DFT results

1. Ni<sub>7</sub>PdSe<sub>8</sub> (P-3m1): r2SCAN density of states N(E) averaged over approximately E<sub>F</sub> ± 0.4 eV 0.663 states/eV per atom, ΔH<sub>mix</sub> relative to PdSe (P63/mmc) and NiSe (P63/mmc) 12.56 meV/atom
2. Pd<sub>8</sub>AgGa<sub>2</sub> (C2/m): HSE06 density of states N(E) averaged over approximately E<sub>F</sub> ± 0.4 eV 0.318 states/eV per atom
3. SrRhF<sub>6</sub> (R-3m): rev-vdW-DF2 density of states N(E) averaged over approximately E<sub>F</sub> ± 0.4 eV 0.640 states/eV per atom, spin polarization P close to the Fermi level -53.28 %, maximum atom-resolved spin moment 0.644 μ_B
4. Zr<sub>2</sub>TaNb<sub>2</sub>VN<sub>2</sub> (I4mm): PBEsol density of states N(E) averaged over approximately E<sub>F</sub> ± 0.4 eV 0.752 states/eV per atom, ΔH<sub>mix</sub> relative to ZrTaNbN (P4mm) and ZrNbVN (P4mm) 14.18 meV/atom
5. Mo<sub>5</sub>Ir<sub>4</sub>Rh (P4/mmm), W<sub>Mo</sub> (site 2 of 3), x_W = 10%: r2SCAN+SOC density of states N(E) averaged over approximately E<sub>F</sub> ± 0.4 eV 0.582 states/eV per atom
6. Mn2O6Y (P-31m), Cd on the Mn site (CdMn), 1 of 6 replaced: r2SCAN density of states N(E) averaged over approximately E<sub>F</sub> ± 0.4 eV 0.440 states/eV per atom, spin polarization P close to the Fermi level 94.43 %, total spin magnetic moment of the cell 10 μ_B, maximum atom-resolved spin moment 2.418 μ_B
7. Ca<sub>4</sub>Ir (I4<sub>1</sub>/amd), (001) facet, 4.0 Å slab: HSE06 density of states N(E) averaged over approximately E<sub>F</sub> ± 0.4 eV 0.548 states/eV per atom
8. Ce<sub>5</sub>Fe<sub>2</sub>B<sub>6</sub> (R-3m), N<sub>i</sub><sup>×</sup>, periodic cell with 52 atoms: r2SCAN density of states N(E) averaged over approximately E<sub>F</sub> ± 0.4 eV 0.935 states/eV per atom
9. GdFe<sub>5</sub> (P6/mmm), Va<sub>Fe</sub><sup>×</sup> (6-fold site), periodic cell with 36 atoms: HSE06 density of states N(E) averaged over approximately E<sub>F</sub> ± 0.4 eV 0.464 states/eV per atom, spin polarization P close to the Fermi level -50.73 %, total spin magnetic moment of the cell 30.56 μ_B, maximum atom-resolved spin moment 7.565 μ_B
10. PdAu<sub>3</sub>In (C2/c), Cd<sub>In</sub>, substitution level 1/6: PBEsol density of states N(E) averaged over approximately E<sub>F</sub> ± 0.4 eV 0.300 states/eV per atom
11. Au<sub>2</sub>AgInSb (P3m1), Ag<sub>Sb</sub><sup>×</sup>, periodic cell with 30 atoms: PBEsol density of states N(E) averaged over approximately E<sub>F</sub> ± 0.4 eV 0.348 states/eV per atom
12. PdAu<sub>3</sub>Cu<sub>4</sub>Sn<sub>4</sub> (I4mm): PBEsol (remark: doubtful) density of states N(E) averaged over approximately E<sub>F</sub> ± 0.4 eV 0.330 states/eV per atom
13. La<sub>8</sub>Ge<sub>5</sub>Bi (I-4), Ga<sub>Ge</sub> (site 1 of 2), substitution level 1/10: r2SCAN density of states N(E) averaged over approximately E<sub>F</sub> ± 0.4 eV 0.581 states/eV per atom
14. SnGe3Si (Cm): r2SCAN density of states N(E) averaged over approximately E<sub>F</sub> ± 0.4 eV 0.042 states/eV per atom
15. Nb<sub>2</sub>CuSn (P4/mmm), Va<sub>Sn</sub><sup>×</sup>, periodic cell with 32 atoms: PBEsol density of states N(E) averaged over approximately E<sub>F</sub> ± 0.4 eV 0.601 states/eV per atom
16. Sc2CuGe2 (C2/m): HSE06 density of states N(E) averaged over approximately E<sub>F</sub> ± 0.4 eV 0.435 states/eV per atom
17. YCu<sub>2</sub>O<sub>4</sub> (C2/c), Ni<sub>Cu</sub>, substitution level 1/8: r2SCAN density of states N(E) averaged over approximately E<sub>F</sub> ± 0.4 eV 0.226 states/eV per atom, spin polarization P close to the Fermi level 37.31 %, total spin magnetic moment of the cell 3 μ_B, maximum atom-resolved spin moment 0.563 μ_B
18. La<sub>3</sub>NiIn<sub>5</sub> (P31m): r2SCAN density of states N(E) averaged over approximately E<sub>F</sub> ± 0.4 eV 0.500 states/eV per atom
19. Ga<sub>4</sub>N<sub>2</sub>PSb (Pmm2), Ga<sub>Sb</sub><sup>×</sup>, periodic cell with 32 atoms: PBEsol density of states N(E) averaged over approximately E<sub>F</sub> ± 0.4 eV 0.149 states/eV per atom
20. Pt<sub>2</sub>BiSe<sub>3</sub> (R-3m), Pb<sub>Bi</sub>, substitution level 1/4: r2SCAN density of states N(E) averaged over approximately E<sub>F</sub> ± 0.4 eV 0.407 states/eV per atom
21. TaNb<sub>3</sub>C<sub>2</sub> (Pmc2<sub>1</sub>): r2SCAN density of states N(E) averaged over approximately E<sub>F</sub> ± 0.4 eV 0.318 states/eV per atom, Hill shear modulus 135.0 GPa, Young's modulus (Voigt–Reuss–Hill average) 342.6 GPa, ΔH<sub>mix</sub> relative to Nb<sub>2</sub>C (Pnma) and Ta<sub>2</sub>C (Pnma) 5.335 meV/atom, ν<sub>H</sub> 0.268, longitudinal wave velocity of the polycrystalline aggregate 6.681 km s⁻¹
22. famatinite Cu3SbS4 (I-42m), Te substituting for S, 1 in 16: HSE06 density of states N(E) averaged over approximately E<sub>F</sub> ± 0.4 eV 0.018 states/eV per atom
23. Ca<sub>2</sub>Pt<sub>3</sub>InAl<sub>4</sub> (P-4m2): optB88-vdW density of states N(E) averaged over approximately E<sub>F</sub> ± 0.4 eV 0.468 states/eV per atom
24. Zr<sub>3</sub>Ti<sub>3</sub>C<sub>2</sub>N<sub>4</sub> (Pmm2): r2SCAN+rVV10 density of states N(E) averaged over approximately E<sub>F</sub> ± 0.4 eV 0.328 states/eV per atom
25. Mg<sub>3</sub>YRhNi<sub>7</sub> (R3m), Au<sub>Rh</sub>, substitution level 1/4: PBEsol density of states N(E) averaged over approximately E<sub>F</sub> ± 0.4 eV 0.911 states/eV per atom
26. Hf<sub>2</sub>GaAs<sub>3</sub> (P-4m2), Hg<sub>Ga</sub>, substitution level 1/8: AM05 density of states N(E) averaged over approximately E<sub>F</sub> ± 0.4 eV 0.355 states/eV per atom
27. Y<sub>6</sub>PdCu<sub>5</sub> (Cmmm): LDA density of states N(E) averaged over approximately E<sub>F</sub> ± 0.4 eV 0.705 states/eV per atom
28. Ba3CaRu2O9 (P-3m1), Cu substituting for Ru, 16.7% Cu: r2SCAN (remark: doubtful: the cells may be in different spin or electronic states, so their differences needn't come from the stated change) density of states N(E) averaged over approximately E<sub>F</sub> ± 0.4 eV 0.363 states/eV per atom
29. Ag<sub>7</sub>Al<sub>3</sub> (Pm): LDA (remark: doubtful) density of states N(E) averaged over approximately E<sub>F</sub> ± 0.4 eV 0.253 states/eV per atom
30. Ca<sub>4</sub>Ag<sub>2</sub>ZnGa (R-3m), Au<sub>Ag</sub>, substitution level 1/8: PBEsol density of states N(E) averaged over approximately E<sub>F</sub> ± 0.4 eV 0.630 states/eV per atom
31. Ca<sub>5</sub>Ge<sub>3</sub> (I4/mcm), Va<sub>Ca</sub><sup>×</sup> (4-fold site), periodic cell with 32 atoms: PBEsol (remark: doubtful: the average over energy may be far from the value at the Fermi level itself, and can even change the other way) density of states N(E) averaged over approximately E<sub>F</sub> ± 0.4 eV 0.591 states/eV per atom
32. Zr<sub>3</sub>RuLi<sub>2</sub> (P4/mmm): LDA (VWN) density of states N(E) averaged over approximately E<sub>F</sub> ± 0.4 eV 1.020 states/eV per atom